diamond (carbon), H_i center, charge 0, spin 1/2, about D3d symmetry, nucleus: C with 4 C at 1.54 to 1.56 Å, 2.53 Å from the atom with the most spin, mean of 12 alike | r²SCAN on HSE06 geometries | spin density integrated over the atom's Voronoi cell: 0.005 electrons
β-Si3N4 (P63/m), C on Si's site, charge -1, spin 1/2, about C1 symmetry, nucleus: Si with 4 N at 1.73 to 1.75 Å, 2.71 Å from the atom with the most spin | PBEsol on HSE06 geometries (remark: this charge is never the stable one) | spin density integrated over the atom's Voronoi cell: 0.019 electrons
monoclinic HfO2 (P21/c), Ta on Hf's site, charge -1, spin 1, about C1 symmetry, nucleus: Hf with 7 O at 2.06 to 2.25 Å, 3.39 Å from the atom with the most spin | HSE06 hybrid DFT | spin density integrated over the atom's Voronoi cell: 0.015 electrons | d contribution to the site's PAW-sphere spin magnetisation: 0.013 electrons
silicon, Sn_Si–V_Si pair, charge -1, spin 1/2, about C2h symmetry, nucleus: Si with 4 Si at 2.35 to 2.36 Å, 3.9 Å from the atom with the most spin, mean of 4 alike | PBEsol on HSE06 geometries (remark: sensitive to the k-mesh) | spin density integrated over the atom's Voronoi cell: 0.015 electrons
monoclinic zirconia, C_O–V_O pair, charge +1, spin 1/2, on the O site with 4 Zr at a mean 2.21 Å and the O site with 3 Zr at a mean 2.09 Å, about C1 symmetry, nucleus: C with 4 Zr at 2.14 to 2.39 Å, part of the defect and with the most spin | r²SCAN on HSE06 geometries (remark: this charge is never the stable one) | spin density integrated over the atom's Voronoi cell: 0.679 electrons
gallium arsenide, V_As center, charge +2, spin 1/2, about C3v symmetry, nucleus: As with 4 Ga at 2.45 to 2.46 Å, 6.03 Å from the atom with the most spin, mean of 6 alike | DD-PBE0 on HSE06 geometries (remark: this charge is never the stable one) | spin density integrated over the atom's Voronoi cell: 0.004 electrons
wurtzite AlN (P63mc), interstitial C, charge +3, spin 1/2, about C3v symmetry, nucleus: Al with 4 N at 1.81 to 1.94 Å and 1 C at 2.24 Å, 2.24 Å from the atom with the most spin, mean of 3 alike | HSE06 hybrid DFT (remark: this charge is never the stable one; a lower, rearranged state exists) | spin density integrated over the atom's Voronoi cell: 0.006 electrons | p-projected spin magnetization within the atom's PAW sphere: -0.002 electrons | d contribution to the site's PAW-sphere spin magnetisation: 0.003 electrons
4H-silicon carbide (#186), P_Si–V_C pair, 4H polytype, charge 0, spin 1/2, on the quasi-cubic site of C and the quasi-cubic site of Si, about Cs symmetry, nucleus: Si with 4 C at 1.88 to 1.89 Å, 3.06 Å from the atom with the most spin, mean of 2 alike | DD-PBE0 on HSE06 geometries | spin density integrated over the atom's Voronoi cell: 0.018 electrons
InGaZnO4 (P2/m), F on O's site next to interstitial F, Ga and Zn ordered in rows, charge +1, spin 1/2, on the O site with 2 Ga and 2 Zn at a mean 1.99 Å, about C1 symmetry, nucleus: F with 1 Ga at 1.91 Å and 2 Zn at 1.95 to 2.07 Å, part of the defect, 2.33 Å from the atom with the most spin | PBEsol on HSE06 geometries | spin density integrated over the atom's Voronoi cell: 0.020 electrons
sapphire (alumina), P_Al center, charge -3, spin 1/2, about C1 symmetry, nucleus: P with 2 O at 1.87 to 1.94 Å, part of the defect and with the most spin | PBEsol on HSE06 geometries (remark: this charge is never the stable one) | spin density integrated over the atom's Voronoi cell: 0.539 electrons
gallium phosphide, V_Ga center, charge -1, spin 1, about C3v symmetry, nucleus: P with 3 Ga at 2.34 to 2.36 Å, with the most spin, mean of 3 alike | r²SCAN on HSE06 geometries | spin density integrated over the atom's Voronoi cell: 0.426 electrons
disilicon dinitride oxide (#36), C_N–H_i pair, charge -1, spin 1/2, about C1 symmetry, nucleus: Si with 1 O at 1.64 Å, 3 N at 1.74 to 1.84 Å and 1 H at 1.80 Å, 1.8 Å from the atom with the most spin | PBEsol on HSE06 geometries (remark: this charge is never the stable one) | spin density integrated over the atom's Voronoi cell: 0.059 electrons
α-quartz SiO2 (P3221), N on O's site next to interstitial F, charge +1, spin 1/2, about C1 symmetry, nucleus: Si with 3 O at 1.58 Å and 1 N at 1.84 Å, 1.84 Å from the atom with the most spin | DD-PBE0 on HSE06 geometries | spin density integrated over the atom's Voronoi cell: -0.006 electrons
tetragonal rutile tin dioxide, V_Sn–H_i pair, charge -2, spin 1/2, about C1 symmetry, nucleus: Sn with 6 O at 2.06 to 2.08 Å, 3.58 Å from the atom with the most spin | r²SCAN on HSE06 geometries | spin density integrated over the atom's Voronoi cell: -0.001 electrons
A-lanthanum oxide, V_O–V_O pair, charge -2, spin 1, on the O site with 6 La at a mean 2.73 Å and the O site with 4 La at a mean 2.39 Å, about Cs symmetry, nucleus: La with 6 O at 2.41 to 3.05 Å, with the most spin | PBEsol on HSE06 geometries | spin density integrated over the atom's Voronoi cell: 0.417 electrons
zinc-blende SiGe (F-43m), interstitial C, an ordered alloy, charge +1, spin 1/2, about C2v symmetry, nucleus: C with 2 Si at 1.84 Å and 1 Ge at 1.88 Å, part of the defect and with the most spin | PBEsol on HSE06 geometries (remark: sensitive to the k-mesh) | spin density integrated over the atom's Voronoi cell: 0.200 electrons
wurtzite ZnO (P63mc), Cu on Zn's site, charge 0, spin 1/2, about Cs symmetry, nucleus: Cu with 4 O at 1.89 to 2.01 Å, part of the defect and with the most spin | DD-PBE0 on HSE06 geometries (remark: its structure isn't quite that of the measured centre) | spin density integrated over the atom's Voronoi cell: 0.799 electrons
ordered Hf0.5Zr0.5O2 (#7), V_O center, polar orthorhombic phase, Hf and Zr in alternate (001) planes, charge -1, spin 1/2, on the O site with 2 Hf and 2 Zr at a mean 2.19 Å, about C1 symmetry, nucleus: Zr with 6 O at 2.10 to 2.26 Å, 3.33 Å from the atom with the most spin | r²SCAN on HSE06 geometries | spin density integrated over the atom's Voronoi cell: 0.197 electrons
zinc-blende InP (F-43m), vacancy of P, charge 0, spin 1/2, about D2d symmetry, nucleus: P with 4 In at 2.56 to 2.65 Å, 2.65 Å from the atom with the most spin, mean of 4 alike | DD-PBE0 on HSE06 geometries (remark: this charge is never the stable one; a mean over unlike nuclei or directions) | spin density integrated over the atom's Voronoi cell: -0.003 electrons
gallium nitride, Ti_Ga center, charge 0, spin 1/2, about Cs symmetry, nucleus: Ga with 4 N at 1.94 to 1.96 Å, 3.23 Å from the atom with the most spin, mean of 2 alike | r²SCAN on HSE06 geometries | spin density integrated over the atom's Voronoi cell: 0.008 electrons